Computed values

Crystal  Space group  Case  Functional  E_surf [J m⁻²]
BeSi6C6  P-3m1  (01-12) surface  r²SCAN  2.85
Bi2Te4V  No. 166  (0001) surface  r²SCAN+rVV10  0.15
B4NiSm  No. 55  (121) surface, NM calculation  r²SCAN  1.83
zinc-blende cadmium(II) selenide  -  (211) surface  r²SCAN  0.50
AlS3Y  No. 40  (010) surface  r²SCAN+rVV10  0.09
BaO6TeTi  No. 26  (110) surface  r²SCAN+rVV10  1.32
Co6CuFe  No. 225  (111) surface  r²SCAN  2.20
AsNiY  No. 194  (0001) surface, NM calculation  GGA-PBEsol  1.77